{"formula": "TiNb4Ge3", "sg": "I4/mcm", "case": "(1 0 0)-oriented surface, 10.1-Å-thick slab", "xc": "PET-OMAD-S (machine-learned potential)", "specific surface energy [J/m^2]": 2.36}
{"formula": "ordered W0.4Mo0.6", "sg": "I4/mmm", "case": "(1 1 0)-oriented surface, 8.9-Å-thick slab", "xc": "DFT (PBEsol)", "specific surface energy [J/m^2]": 3.32}
{"formula": "Cr3B2", "sg": "P4/mbm", "case": "(1 0 1)-oriented surface, 7.6-Å-thick slab", "xc": "DFT (LDA)", "remark": "doubtful: it includes the strain energy of another functional's geometry", "specific surface energy [J/m^2]": 4.33}
{"formula": "ordered Hg0.4Zn0.6S", "sg": "Imm2", "case": "(1 0 0)-oriented surface, 3.9-Å-thick slab", "xc": "DFT (r2SCAN)", "specific surface energy [J/m^2]": 0.32}